Simulation summary

r2SCAN+rVV10 run on Cs2HfSe3 in Cmcm, (311) surface plane finished: surface energy γ = 0.3 J/m²
r2SCAN+rVV10 run on niobium monoselenide in P-6m2, (21-30) surface plane finished: surface energy γ = 0.8 J/m²
r2SCAN run on Rb3YF6 in I4/mmm, (101) surface, another cut (remark: perhaps lowered by a distortion) finished: surface energy γ = 0.5 J/m²
r2SCAN+rVV10 run on TlCuTe in P4/nmm, (100) surface (remark: perhaps lowered by a distortion) finished: surface energy γ = 0.3 J/m²
r2SCAN run on Ti5NbIr6 in Immm, (100) surface finished: surface energy γ = 2.7 J/m²
r2SCAN+rVV10 run on titanium trisulfide in P21/m, (10-1) surface plane finished: surface energy γ = 0.4 J/m²
r2SCAN run on YPdAg in Cmcm, (130) surface plane finished: surface energy γ = 1.0 J/m²
r2SCAN+rVV10 run on Au2SnSe3 in Cc, (111) surface plane (remark: may be polar) finished: surface energy γ = 0.3 J/m²
r2SCAN run on Zn3InGaO6 in R3m, (11-23) surface plane finished: surface energy γ = 1.4 J/m²
PBEsol run on CoSn in P6/mmm, (0001) surface, no spin finished: surface energy γ = 1.4 J/m²
r2SCAN run on Ta2MoC3 in Immm, (130) surface finished: surface energy γ = 1.5 J/m²
r2SCAN run on Hg2MoO3(SeO3) in Pbcm, (011) surface plane (remark: perhaps lowered by a distortion) finished: surface energy γ = 0.3 J/m²
r2SCAN run on ordered InSb0.5As0.5 in P-4m2, (100) surface plane finished: surface energy γ = 0.5 J/m²
r2SCAN+rVV10 run on Ag2BeSnTe4 in I-42m, (102) surface plane finished: surface energy γ = 0.4 J/m²
r2SCAN run on Mg2RhCu3 in R-3m, (01-15) surface plane finished: surface energy γ = 1.5 J/m²
r2SCAN run on Zr6Rh7Ga16 in Fm-3m, (331) surface plane finished: surface energy γ = 1.6 J/m²
LDA run on Nb5Ga4 in P63/mcm, (10-10) surface finished: surface energy γ = 2.2 J/m²
r2SCAN run on Ta8Rh in R-3, (0001) surface plane finished: surface energy γ = 2.9 J/m²
r2SCAN+rVV10 run on Cs2TiS3 in Cmcm, (221) surface finished: surface energy γ = 0.3 J/m²
r2SCAN run on Ti2TaTl in Cmcm, (010) surface plane finished: surface energy γ = 1.7 J/m²
r2SCAN run on plutonium monosilicide in Pnma, (211) surface plane finished: surface energy γ = 1.2 J/m²
r2SCAN run on Mg3Pd3Au2 in Pmmm, (010) surface plane finished: surface energy γ = 1.3 J/m²
r2SCAN run on Hf3SnO8 in P1, (11-1) surface plane finished: surface energy γ = 1.4 J/m²
r2SCAN run on Fe2Co5Be in Pbam, (031) surface plane finished: surface energy γ = 2.5 J/m²
r2SCAN run on Ti3Rh2Cd3 in P-62m, (10-10) surface plane finished: surface energy γ = 1.5 J/m²
r2SCAN run on Cu16MgCd7Si8S32 in Cm, (11-1) surface plane finished: surface energy γ = 0.6 J/m²
r2SCAN run on Sc5SbTe4 in I4/m, (001) surface finished: surface energy γ = 0.4 J/m²
r2SCAN run on Ni2In-type Zr2Al, (11-24) surface plane finished: surface energy γ = 1.9 J/m²
r2SCAN run on SnV4O12 in C2, (100) surface plane finished: surface energy γ = 0.5 J/m²
r2SCAN+rVV10 run on strontium bromide iodide in Pnma, (210) surface plane finished: surface energy γ = 0.4 J/m²
r2SCAN+rVV10 run on Bi3In3Se8 in R-3m, (11-20) surface plane finished: surface energy γ = 0.3 J/m²
r2SCAN run on Zr6NiAl2 in P-62m, (11-20) surface, no spin finished: surface energy γ = 1.8 J/m²